{"formula": "amorphous SiO2 with a surface OH concentration of 4.1 × 10¹⁴ cm⁻²", "case": "etch step (*O)SiF3 + MeOH(g) → *OH + SiF3(OCH3)(g) (MeOH breaking the last Si-O back bond; once the site has reacted with 2 HF), at the Si that starts bonded to F at 1.56, F at 1.57, F at 1.57 and O at 1.60 Å, whose 1.60 Å bond breaks, 1.45 nm² cell", "xc": "transition-state theory on rev-vdW-DF2//r2SCAN+rVV10", "remark": "r2SCAN+rVV10 missed its lab check on barriers; one patch of a glass that a learned potential made; one site of one small amorphous model; the surface is metastable, as it has a lower form", "log10 of the rate of crossing the barrier in s⁻¹ (from the gas at 1 Torr, per free site, 25 °C)": -5.8, "log10 of the rate of crossing the barrier in s⁻¹ (from the gas at 1 Torr, per free site, 250 °C)": -2.9, "log10 of the rate of crossing the barrier in s⁻¹ (from the gas at 1 Torr, per free site, 600 °C)": -1.1, "log10 of the rate constant of crossing the barrier in s⁻¹ (from the adsorbed state, 25 °C)": -3.6, "log10 of the rate constant of crossing the barrier in s⁻¹ (from the adsorbed state, 250 °C)": 3.8, "log10 of the rate constant of crossing the barrier in s⁻¹ (from the adsorbed state, 600 °C)": 7.8}